Computed values

Ca4FeGa3O10 (P2_1/c) / r²SCAN / average spin moment per Fe atom including induced moments 4.95 μ_B
Gd2(CN2)NBr (Cmmm) / r²SCAN / volume 17 Å^3/atom
Sr2Mn(PO4)(P2O7) (P2_1/c) / r2SCAN+U / volume 13 Å^3/atom
C12H16Cl2CuN4O2 (P-1) / r2SCAN+rVV10 / m_h* (15° from b) 8.5 m₀ / hole effective mass at 16 degrees from the direction perpendicular to the bc plane 14 m₀
Ag8In2Al (C2/m) / r²SCAN / size of the Al NMR quadrupolar coupling C_Q 11.9 MHz / highest NQR transition frequency for Al 3.52 MHz
MgMn2B6 (Immm) / r²SCAN / ΔE_f -0.2 eV per atom
Y5Bi4Se (I4/m) / r2SCAN+rVV10 / distance between the nearest yttrium and selenium atoms 3.01 Å / distance between the nearest yttrium and bismuth atoms 3.09 Å
Na3Pa2ZrTe6 (C2/m) / HSE06 / calculated band gap E_g 0.2 eV
TaFe3 (Fm-3m) / r²SCAN / R(450 nm) 50 % / R(550 nm) 56 % / R(633 nm) 57 % / R(650 nm) 56 %
Ca2CuGa (P2_1/m) / r²SCAN / Ca 3d contribution to N(E_F) in states per eV per Ca atom 0.39 / Cu 3d contribution to N(E_F) in states per eV per Cu atom 0.079 / Ga 4s contribution to N(E_F) in states per eV per Ga atom 0.028 / Ga 4p contribution to N(E_F) in states per eV per Ga atom 0.70
BaCoIrP2 (I-4m2) / r²SCAN / width of the hyperbolic frequency range 0.00 eV / average interband contribution to Im(ε) in the 800–2500 nm range 17
K2OsCl4F2 (I4/mmm) / r2SCAN+rVV10 shifted to the HSE06 gap / refractive index extrapolated to infinite wavelength 1.76 / optical dielectric constant 3.11 / refractive index at a wavelength of 589 nm 1.80 / double refraction at long wavelengths 0.111 / birefringence (λ = 589 nm) 0.120 / E_onset (direct absorption, α = 1/μm) 3.21 eV
La2PuO6 (Immm) / HSE06 / calculated minimum direct band gap 1.89 eV
Co28Al (I-43m) / r²SCAN / ⟨q_Bader⟩(Co) -0.07 e / ⟨q_Bader⟩(Al) 1.85 e
SrPtAl2 (Cmcm) / r²SCAN / CIELAB lightness L* 76 / color coordinate a* 3 / CIELAB b* (+ yellow, − blue) 12 / C* (CIELAB color) 12
Li2MgPdF6 (P1) / r²SCAN / hole effective mass along a direction 24° from [101] 6.1 m₀ / m_h* (3° from b) 26 m₀
GdCoSi2 (Cmcm) / r²SCAN / plasma frequency 3.46 eV / square root of the mean-square Fermi velocity 4.26 ×10⁵ m/s / ρ_0λ product 18.9 ×10⁻¹⁶ Ω m² / minimum plasma frequency 2.18 eV / largest principal plasma frequency 4.32 eV / resistivity × MFP along the best axis 13.1 ×10⁻¹⁶ Ω m²
Sc2S3 (C2/m) / r²SCAN / conduction-band density-of-states effective mass 0.87 m₀ / effective density of states at the conduction band edge at room temperature 2e+19 per cm³ / energy offset of the second conduction band from the first 0.62 eV / m_h* 0.75 m₀ / hole DOS effective mass 0.99 m₀ / hole effective density of states (Nv) at room temperature 2.5e+19 per cm³
Pd5Au7 (C2/m) / r²SCAN / resistivity × MFP, worst axis 14.1 ×10⁻¹⁶ Ω m²
Pd4AuAs (C2/m) / r²SCAN / plasma frequency 3.65 eV / square root of the mean-square Fermi velocity 4.57 ×10⁵ m/s / ρ_0λ product 17.9 ×10⁻¹⁶ Ω m² / minimum plasma frequency 2.89 eV / largest principal plasma frequency 4.34 eV / resistivity × MFP along the best axis 13.3 ×10⁻¹⁶ Ω m²
KPb2MnBr8 (P2/m) / r2SCAN+U+rVV10 / V_zz at the Mn nucleus 1.69 ×10²¹ V/m² / (V_xx − V_yy)/V_zz at the Mn site 0.30 / size of the Mn NMR quadrupolar coupling C_Q 13.5 MHz / highest NQR transition frequency for Mn 3.98 MHz
NaGd(SO4)2 (P2_1/m) / r²SCAN / 46 component of the elastic stiffness tensor in Voigt notation 11.2 GPa
Cs2B12H12 (Fm-3) / r²SCAN / bulk elastic modulus 11 GPa
SrZnGe2 (Cmcm) / r²SCAN / average interband contribution to Im(ε) in the 800–2500 nm range 26
B2 NdCd / r²SCAN / number of electrons in occupied 5d states per Nd atom 2.6 / occupied Nd 5d band center relative to the Fermi level -1.39 eV / number of electrons in occupied 4d states per Cd atom 9.9 / occupied Cd 4d band center relative to the Fermi level -8.92 eV
Y3Ag4Si4 (Immm) / r²SCAN / resistivity × MFP, worst axis 42.8 ×10⁻¹⁶ Ω m²
ZrCoCuSi2 (I-4m2) / r²SCAN / resistivity × MFP, worst axis 40.6 ×10⁻¹⁶ Ω m²
Rb3Cu2AuCl8 (P-3m1) / r2SCAN+rVV10 / ΔE_f -1.3 eV per atom
CaMg2Ga4 (C2/c) / r²SCAN / mean Bader atomic volume of calcium 14.8 Å3 / mean Bader atomic volume of magnesium 7.7 Å3 / mean Bader atomic volume of gallium 28.8 Å3
Tl2HgSnCl4 (C2/m) / r2SCAN+rVV10 / electron effective mass along the b axis 0.32 m₀ / [101]-direction electron mass 0.37 m₀ / effective electron mass at 20° to the c direction 0.52 m₀
K2CrWN4 (P1) / r²SCAN / SOC-corrected cohesive energy 4.62 eV per atom
Cs3UCl8 (P6_3mc) / r2SCAN+U / magnetic moment on the uranium atom 1.11 μ_B